{"compound": "AgBi₄Te₇", "space_group": "#164", "method": "r2SCAN+D4", "mass density [g cm⁻³]": 7.66, "E_compound − E_competing phases [meV atom⁻¹]": 27, "N(E_F) [per eV per atom]": 0.54}
{"compound": "Sr7Mg16HgO24", "space_group": "Fmm2", "method": "PBE0", "mass density [g cm⁻³]": 4.53, "E_compound − E_competing phases [meV atom⁻¹]": 106}
{"compound": "huanzalaite (magnesium tungstate)", "method": "r2SCAN+U", "mass density [g cm⁻³]": 6.89, "E_compound − E_competing phases [meV atom⁻¹]": -100, "lab value": "density = 6.89 g/cm³"}
{"compound": "HfTaSe₄", "space_group": "#12", "method": "vdW-DF-cx", "mass density [g cm⁻³]": 8.27, "E_compound − E_competing phases [meV atom⁻¹]": 34, "N(E_F) [per eV per atom]": 0.33}
{"compound": "Ti₂AlN MAX phase", "method": "DFT-r2SCAN", "mass density [g cm⁻³]": 4.34, "E_compound − E_competing phases [meV atom⁻¹]": -41, "atomisation energy per atom [eV/atom]": 5.73, "N(E_F) [per eV per atom]": 0.46, "lab value": "density = 4.3 g/cm³ (H phase, from X-ray lattice parameters)"}
{"compound": "calcium carbide-III", "method": "r2SCAN+rVV10", "mass density [g cm⁻³]": 2.22, "E_compound − E_competing phases [meV atom⁻¹]": 104, "atomisation energy per atom [eV/atom]": 6.02, "lab value": "density = 2.17 g/cm³ (III, X-ray density)"}
{"compound": "palladium sulfite (PdSO₃)", "space_group": "#11", "method": "r2SCAN+rVV10", "mass density [g cm⁻³]": 4.44, "E_compound − E_competing phases [meV atom⁻¹]": 53, "atomisation energy per atom [eV/atom]": 4.20}
{"compound": "Ge64N", "space_group": "Cm", "system": "no spin", "method": "DFT-r2SCAN", "mass density [g cm⁻³]": 5.25, "atomisation energy per atom [eV/atom]": 3.85, "N(E_F) [per eV per atom]": 0.13}
{"compound": "Ni₃Se₈", "space_group": "#148", "method": "DFT-r2SCAN", "mass density [g cm⁻³]": 6.30, "E_compound − E_competing phases [meV atom⁻¹]": 31, "atomisation energy per atom [eV/atom]": 3.34, "N(E_F) [per eV per atom]": 0.38}
{"compound": "GdNi₂Ga", "space_group": "#62", "method": "DFT-r2SCAN", "mass density [g cm⁻³]": 8.86, "E_compound − E_competing phases [meV atom⁻¹]": 42, "atomisation energy per atom [eV/atom]": 4.52, "N(E_F) [per eV per atom]": 0.59}
{"compound": "CuGeSbSe", "space_group": "#160", "method": "DFT-r2SCAN", "mass density [g cm⁻³]": 5.72, "E_compound − E_competing phases [meV atom⁻¹]": 28, "atomisation energy per atom [eV/atom]": 3.34, "N(E_F) [per eV per atom]": 0.09}
{"compound": "LaAsOS₂", "space_group": "#129", "method": "rev-vdW-DF2", "mass density [g cm⁻³]": 4.85, "E_compound − E_competing phases [meV atom⁻¹]": 95}
{"compound": "monoclinic rubidium molybdate", "method": "r2SCAN+rVV10", "mass density [g cm⁻³]": 4.01, "E_compound − E_competing phases [meV atom⁻¹]": -141, "atomisation energy per atom [eV/atom]": 5.02, "lab value": "density = 3.85 g/cm³"}
{"compound": "KTlS", "space_group": "#11", "method": "r2SCAN+rVV10", "mass density [g cm⁻³]": 4.97, "E_compound − E_competing phases [meV atom⁻¹]": -28, "atomisation energy per atom [eV/atom]": 3.00}
{"compound": "TiV₂Mo", "space_group": "#71", "method": "DFT-r2SCAN", "mass density [g cm⁻³]": 6.90, "E_compound − E_competing phases [meV atom⁻¹]": 36, "atomisation energy per atom [eV/atom]": 4.96, "N(E_F) [per eV per atom]": 1.11}
{"compound": "Y₂ThIr", "space_group": "#62", "method": "DFT-r2SCAN", "mass density [g cm⁻³]": 8.81, "E_compound − E_competing phases [meV atom⁻¹]": 2, "atomisation energy per atom [eV/atom]": 5.92, "N(E_F) [per eV per atom]": 1.04}
{"compound": "potassium tetrachromate (K₂Cr₄O₁₃)", "space_group": "#7", "method": "r2SCAN+U", "mass density [g cm⁻³]": 2.72, "E_compound − E_competing phases [meV atom⁻¹]": 40, "lab value": "density = 2.66 g/cm³ (X-ray density, X-ray diffraction)"}
{"compound": "TlSe-type InGaTe2", "space_group": "I4/mcm", "method": "DFT-r2SCAN", "mass density [g cm⁻³]": 5.90, "E_compound − E_competing phases [meV atom⁻¹]": 103, "atomisation energy per atom [eV/atom]": 2.80}
{"compound": "BiAlO₂", "space_group": "#194", "method": "DFT-r2SCAN", "mass density [g cm⁻³]": 8.17, "E_compound − E_competing phases [meV atom⁻¹]": 339, "atomisation energy per atom [eV/atom]": 4.90, "N(E_F) [per eV per atom]": 0.13}
{"compound": "Pb₂TeO₅", "space_group": "#15", "method": "DFT-r2SCAN", "mass density [g cm⁻³]": 8.70, "E_compound − E_competing phases [meV atom⁻¹]": -29, "atomisation energy per atom [eV/atom]": 4.02, "lab value": "density = 8.806 g/cm³ (ottoite, calculated from X-ray cell)"}
{"compound": "LaGaBi₂", "space_group": "#191", "method": "r2SCAN+rVV10", "mass density [g cm⁻³]": 8.89, "E_compound − E_competing phases [meV atom⁻¹]": -18, "atomisation energy per atom [eV/atom]": 3.77, "N(E_F) [per eV per atom]": 0.26}
{"compound": "CdGa2SnO6", "space_group": "R3", "method": "DFT-r2SCAN", "mass density [g cm⁻³]": 6.99, "E_compound − E_competing phases [meV atom⁻¹]": 55, "atomisation energy per atom [eV/atom]": 4.48}
{"compound": "Mo₂(PO₄)(P₂O₇)", "space_group": "#5", "method": "r2SCAN+U", "mass density [g cm⁻³]": 3.54, "E_compound − E_competing phases [meV atom⁻¹]": 21}
{"compound": "Chevrel phase ErMo₆S₈", "method": "DFT-r2SCAN", "mass density [g cm⁻³]": 6.13, "E_compound − E_competing phases [meV atom⁻¹]": -19, "N(E_F) [per eV per atom]": 0.37}